Computed values

We ran r2SCAN+rVV10 on the reaction H2O(g) → OH* + H* (dissociative adsorption; OH goes to the Ga atom and H to the As atom) at a threefold atom at the trench's edge and the dimer atom that it bears (bare Ga and bare As) on clean GaAs(001)-β2(2×4) (2.55 nm² cell) and found that its O–Ga distance for the bond formed in the reaction, in the product is 1.80 Å and its H–As distance for the bond formed in the reaction, in the product is 1.51 Å.